First-principles data

crystal  space group  system  functional  remark  energy relative to the P3m1 ordering with 25% unlike pairs [meV per atom]
AlGaN2  P3m1  P3m1 order with 12% unlike pairs  DFT-LDA  doubtful: it includes the strain energy of another functional's geometry  0.280
In2NP  P3m1  ordered P3m1 structure with 12% unlike-atom pairs  DFT-LDA  doubtful: it includes the strain energy of another functional's geometry  -10.30
scandium bismuth antimonide (Sc2BiSb)  P6_3/mmc  -  MACE-MPA-0 (machine-learned potential)  -  -10.72
C5MoSi2Ti2  P3m1  ordered P3m1 structure with 12% unlike-atom pairs  HSE06 hybrid DFT  doubtful: it includes the strain energy of another functional's geometry  17.36